Computed values

- iridium (111) surface, bare before adsorption, with 15.7 × 10¹⁴ O atoms/cm² adsorbed, 0.76 nm² surface cell: r²SCAN+rVV10 (remark: a rebuilt layer, which a real surface needn't reach) broken back-bond count per simulation cell 13
- T-phase (P4mm) PbZr0.5Ti0.5O3 (001) layer between two grounded Ni (001) contacts, 17 cation planes thick, ending in (Zr,Ti)O2, ordered alloy, fcc Ni strained to fit the film, abrupt single-domain model, at the interface that the polarization points toward: r²SCAN+rVV10 (remark: not checked against measurements) areal density of Ti(film)–Ni(electrode) contacts 12.6 per nm², minimum Ti(film)–Ni(electrode) interatomic distance d_min 2.59 Å, mean interfacial bond length between film Ti and electrode Ni 2.60 Å
- diamond cubic Si, Ge_Si-Si_i complex, μ_tot(q = +1) = 1 μB, μ_tot(q = 0) = 0 μB, q = 0 in a metastable atomic configuration: HSE06 (remark: one charge is never the lowest (negative U); it has rearranged away from the named sites; the carrier changes its orbital on the way; one vibration describes it poorly; such barriers missed their lab check, and real ones can be far lower) Marcus electron-capture barrier, q = +1 0.01 eV, Marcus barrier height for hole trapping at the defect with charge 0 0.20 eV
- adsorbate-free Pt (111) facet, N atom (in N2; bonded to N, and to Pt of the surface) of reacted N2O (split into N2 (on Pt) and O (on Pt)), adsorption density 0.94 nm⁻²: r²SCAN on r²SCAN+rVV10 geometries (remark: other products may be lower) Bader charge on N in the ground state -0.46 e, Bader charge of N with the core hole (hole charge included) -0.72 e, ΔN_Bader of the adsorbate (core-hole state minus ground state, overestimates charge transfer) 0.91
- interstitial oxygen close to the interface of SiO2 with the (11-20) face of 4H-SiC, 7.4 Å into 4H-SiC from interface 2, bonded to 1 C + 2 Si at charge +2 and to 4 Si at charge -2: HSE06 (remark: one site in one model; its depth differs with its charge; this method missed its lab check) effective U for charge state -1 -1.90 eV
- B4 ZnO, Ag_Zn-In_Zn complex, charge +1, spin 1/2, about C1 symmetry, nucleus: O with 4 Zn at 1.97 to 2.01 Å, 3.06 Å from the atom with the most spin: r²SCAN on HSE06 geometries (remark: in a test radical the isotropic part was over 25% off the all-electron value) ¹⁷O hyperfine coupling (A_xx + A_yy + A_zz)/3 -9.31 MHz, anisotropic ¹⁷O hyperfine coupling constant b (A∥ = a + 2b) -2.36 MHz
- excess helium atom in a-Ta36Si14N50, in one cell, at the most stable site, with nearby atoms N 2.48, N 2.52, N 2.54, N 2.55, N 2.57, N 2.59, Si 2.66, Ta 2.68, Ta 2.77, N 2.80, Ta 2.93, Ta 3.16, Ta 3.18, Ta 3.22 Å away, without zero-point energy: RPBE on rescaled r²SCAN geometries (remark: not checked against measurements; a cell of the glass isn't fully settled; a learned potential made the glass) solution energy of helium at the most stable site per atom, w.r.t. He gas 0.76 eV
- MgO in Fm-3m, B on Mg's site, net spin 1 μB at charge 0 and 0 μB at charge -1: DD-r²SCAN (remark: a lower electronic state was found; such values missed their lab check) reorganization energy in charge state 0, from the optimized geometry of charge state -1 3.09 eV, reorganization energy in charge state -1, from the optimized geometry of charge state 0 2.07 eV